We ran strained cells' levels (r2SCAN, without spin-orbit coupling) on LiZn2GaS4 (I-42m) and found that its hole deformation potential Ξ_h is 1.2 eV.
When Pd3CuGa4 (R3) is calculated with r2SCAN, the mass density is 9.49 g/cm^3, the decomposition energy ΔE_d (compound minus competing phases) is 6 meV atom⁻¹, the E_coh is 3.96 eV/atom and the electronic density of states at the Fermi level N(E_F) is 0.17 per eV per atom.
When RuBe2 (P63/mmc) is calculated with Meep, on r2SCAN, the image contrast of the mask's dense lines is 94.9 % and the mask-induced best-focus difference between two pitches is 9.6 nm.
When GdZnGa3 (Pm-3m) is calculated with r2SCAN+rVV10 (remark: the magnetic order is undecided), the magnetization M is 0.47 μB per atom.